First-principles data

Task: estimate the DFT-PBE result for a sheet of Pt3S3Te2Se (remark: doubtful: the cell and its end members may not have kept one structure).
Answer: ΔE_mix vs. isostructural 2D PtSSe and 2D PtSTe -0.953 meV atom⁻¹

Task: estimate the DFT-PBE result for a sheet of Pt3S3Se2Te (remark: doubtful: the cell and its end members may not have kept one structure).
Answer: ΔE_mix vs. isostructural 2D PtSSe and 2D PtSTe -0.967 meV atom⁻¹